DFT results

[HSE06-D3(BJ)//r²SCAN+rVV10] amorphous HfO2 with 6.7 OH per nm², reaction OctSH → C8H17S* + H* (by S-H scission; OctSH = 1-octanethiol), 2.39 nm² cell (remark: not checked against measurements; one patch of a glass that a learned potential made; the product is barely a minimum): reaction energy to the adsorbed products, relative to the separated reactants = -1.41 eV
[r²SCAN+rVV10] bare TiN(100) surface, reaction MoCl5 → MoCl4* + Cl* at a full inhibitor layer of phenylphosphonic acid (bound by PhPO3H2 → PC6H6O3* + ½ H2; 4.5 per nm²), less one molecule per cell,, 1.78 nm² cell (remark: not checked against measurements; a product has no bond to the surface, and might desorb): reaction energy to the adsorbed products, relative to the separated reactants = -2.48 eV
[ωB97M-V//r²SCAN+rVV10] amorphous SiO2 with 4.1 OH per nm², reaction O-H* + Ru(tmm)(CO)3 → O-Ru(CO)3(tmm·H)* (Ru(tmm)(CO)3 = tricarbonyl(trimethylenemethane)ruthenium) at a full inhibitor layer of (dimethylamino)dimethyl(3,3,3-trifluoropropyl)silane (bound by SiMe2(C2H4CF3)(NMe2) + H* → SiC5H10F3* + C2H7N; 2.1 per nm²), 1.45 nm² cell (remark: not checked against measurements; one patch of a glass that a learned potential made; the slab has a lower form): reaction energy to the adsorbed products, relative to the separated reactants = -0.15 eV